{"formula": "reactant complex of the gas-phase protolysis Cu(hfac)(vtms) + CH3OH → Cu(CH3O)(vtms) + Hhfac", "case": "singlet; Hhfac: hexafluoroacetylacetone (enol), hfac: hexafluoroacetylacetonate, vtms: vinyltrimethylsilane, SiC5H12", "xc": "ωB97X-D3(BJ)", "r_Cu–O (bond cleaved in the reaction) [Å]": 1.99, "Cu–O Mayer BO (bond cleaved in the reaction)": 0.73, "r_H–O (bond cleaved in the reaction) [Å]": 0.97, "H–O Mayer BO (bond cleaved in the reaction)": 0.95, "distance between the Cu and O atoms that become bonded in the reaction [Å]": 2.39, "Mayer bond order for the copper–oxygen bond established in the course of the reaction": 0.16}
{"formula": "gas-phase ligand exchange Cu(dmap)2 + BCl3 → Cu(dmap)Cl + BCl2OCH(CH2N(CH3)2)(CH3)", "case": "dmap: 1-dimethylamino-2-propoxide", "xc": "ωB97X-D3(BJ)", "Cu–O interatomic distance for the bond that reacts in the first reactant [Å]": 1.88, "first-reactant Mayer bond order for the Cu–O bond that undergoes reaction": 1.17, "Hirshfeld stockholder charge of the first reactant's copper atom [e]": 0.57, "separation between the B and Cl atoms of the second reactant's reacting bond [Å]": 1.74, "Mayer bond order of the reacting B-Cl bond in the second reactant": 1.33, "Hirshfeld charge of the boron atom in the second reactant [e]": 0.16}